hydroxylated α-cristobalite SiO2(101) (single silanols, 4.9 OH/nm²), reaction O-Al(OiPr)2* + H2O → O-Al(OH)(OiPr)* + iPrOH (co-reactant's ligand exchange; following O-H* + Al(OiPr)3 → O-Al(OiPr)2* + iPrOH; the grafted Al is bonded to one O and one OH of the surface), calculated in a cell of 1.63 square nanometers by transition-state theory on RPBE//r2SCAN+rVV10 (remark: r2SCAN+rVV10 missed its lab check on barriers; the products lie above the transition state) -> log10 of the first-order rate constant in s⁻¹ for barrier crossing from the adsorbed state at 100 °C 10.8, log10 of the first-order rate constant in s⁻¹ for barrier crossing from the adsorbed state at 200 °C 11.1, log10 of the first-order rate constant in s⁻¹ for barrier crossing from the adsorbed state at 300 °C 11.4, log10 of the first-order rate constant in s⁻¹ for barrier crossing from the adsorbed state at 400 °C 11.6